Simulation summary

## Sr2YbMoO6 (#14)
hybrid DFT (HSE06) results
sizes of the largest moments within atomic spheres (Yb): 0.97 μB
sizes of the largest moments within atomic spheres (Mo): 0.51 μB

## FeH10C8O12 (#2)
hybrid DFT (HSE06) results
sizes of the largest moments within atomic spheres (Fe): 3.50 μB

## CsCuICl6 (#1)
hybrid DFT (HSE06) results
sizes of the largest moments within atomic spheres (Cu): 0.63 μB

## silver(II,III) oxide (Ag3O4) (#14)
hybrid DFT (HSE06) results
sizes of the largest moments within atomic spheres (Ag): 0.23 μB
sizes of the largest moments within atomic spheres (O): 0.14 μB

## Li3Ni4O8 (#12)
hybrid DFT (HSE06) results
sizes of the largest moments within atomic spheres (Ni): 0.89 μB
sizes of the largest moments within atomic spheres (O): 0.14 μB

## RbLiUBr6 (#163)
hybrid DFT (HSE06) results
sizes of the largest moments within atomic spheres (U): 1.94 μB

## Rb2Ag(CO3)2 (#12)
hybrid DFT (HSE06) results
sizes of the largest moments within atomic spheres (Ag): 0.43 μB

## BaCaCrF7 (#14)
hybrid DFT (HSE06) results
sizes of the largest moments within atomic spheres (Cr): 2.41 μB